Calculated properties

Within a mean-field microkinetic model on rev-vdW-DF2 (worse than guessing on published processes), thermal ALD of Rh on Rh(111) from RhH(CO)4, then chd (doses: 10 Pa for 2 s then 100 Pa for 10 s, with 5 s purges, chd: 1,3-cyclohexadiene) (remark: this model missed its lab check; the model has no sink for the precursor's carbon, so any that stays limits growth; unlimited, CVD-like growth from an endless supply of gas, with solid C favoured; not yet steady) is found to have a net growth per cycle (GPC) of Rh at 200 °C of 3400 atoms/nm².